Computed values

- amorphous 2:2:1 indium-gallium-zinc oxide, O atom (bonded to 1 In, 1 Ga and 1 Zn; to 1 In, 2 Ga and 1 Zn without the defect; 4.00 Å from the defect) at interstitial H (charge -1; as a hydroxyl; nearest metals Ga at 2.4 Å, In at 2.6 Å, In at 2.7 Å, In at 3.2 Å and In at 3.2 Å): LAK on r2SCAN geometries (remark: such values missed their lab check; a learned potential made the glass; metals trap two of the electrons, and in HSE06 such forms are almost never as stable as charge +1; includes a lasting rearrangement of the glass) ¹⁷O quadrupole coupling constant (C_Q) -3.95 MHz
- InGaZnO₄ (amorphous), O atom (bonded to 1 In, 1 Ga and 1 Zn; 3.09 Å from the defect) at an O vacancy (charge 0; the missing O was bonded to 2 In and 2 Ga; nearest metals In at 1.6 Å, Ga at 2.0 Å, Ga at 2.4 Å, In at 2.6 Å and Zn at 2.9 Å): LAK on r2SCAN geometries (remark: such values missed their lab check; a learned potential made the glass) ¹⁷O quadrupole coupling constant (C_Q) 3.82 MHz
- amorphous 1:3:6 indium-gallium-zinc oxide, O atom (bonded to 1 Ga and 2 Zn; 2.66 Å from the defect) at interstitial H (charge -1; as H on metal; nearest metals Zn at 1.7 Å, Zn at 1.7 Å, Ga at 2.6 Å, Zn at 2.7 Å and Ga at 3.0 Å): r²SCAN (remark: such values missed their lab check; a learned potential made the glass; usually not the lowest form at this charge) ¹⁷O quadrupole coupling constant (C_Q) 4.88 MHz, ηQ 0.61
- amorphous 3:1:2 indium-gallium-zinc oxide, O atom (bonded to 2 In and 2 Zn; to 1 In and 2 Zn without the defect; 3.00 Å from the defect) at interstitial H (charge -1; as H on metal; nearest metals Ga at 1.6 Å, Zn at 2.1 Å, In at 3.1 Å, Zn at 3.2 Å and In at 3.3 Å): r²SCAN (remark: such values missed their lab check; a learned potential made the glass; usually not the lowest form at this charge; includes a lasting rearrangement of the glass) ¹⁷O quadrupole coupling constant (C_Q) 1.51 MHz, ηQ 0.31
- amorphous oxide of In and Zn in the atomic ratio 1:2, O atom (bonded to 4 Zn; to 2 In and 3 Zn without the defect; 3.82 Å from the defect) at an O vacancy holding one H (charge +1; as H on metal; the missing O was bonded to 4 In; nearest metals In at 1.9 Å, In at 2.2 Å, In at 2.5 Å, Zn at 2.9 Å and In at 2.9 Å): HSE06 on r2SCAN geometries (remark: such values missed their lab check; a learned potential made the glass) ¹⁷O quadrupole coupling constant (C_Q) 2.27 MHz
- amorphous 1:2:1 indium-gallium-zinc oxide, O atom (bonded to 3 Ga; 2.48 Å from the defect) at interstitial H (charge -1; as H on metal; nearest metals Ga at 1.5 Å, Ga at 2.7 Å, In at 2.8 Å, Ga at 3.0 Å and Ga at 3.0 Å): r²SCAN (remark: such values missed their lab check; a learned potential made the glass; usually not the lowest form at this charge; includes a lasting rearrangement of the glass) ¹⁷O quadrupole coupling constant (C_Q) 6.57 MHz, ηQ 0.30
- amorphous 2:1:1 indium-gallium-zinc oxide, O atom (bonded to 3 In; to 4 In without the defect; 2.96 Å from the defect) at interstitial H (charge -1; as a hydroxyl; nearest metals In at 2.6 Å, In at 2.6 Å, Ga at 2.6 Å, In at 3.0 Å and In at 3.1 Å): HSE06 on r2SCAN geometries (remark: such values missed their lab check; a learned potential made the glass; it may ionize in a larger cell; metals trap two of the electrons, and in HSE06 such forms are almost never as stable as charge +1; includes a lasting rearrangement of the glass) ¹⁷O quadrupole coupling constant (C_Q) 4.87 MHz
- amorphous 2:1:3 indium-gallium-zinc oxide, O atom (bonded to 1 In, 1 Ga and 2 Zn at 1.89 to 2.25 Å), pristine, quenched model 1: r2SCAN with semicore states (remark: such values missed their lab check; a learned potential made the glass) ¹⁷O quadrupole coupling constant (C_Q) 3.35 MHz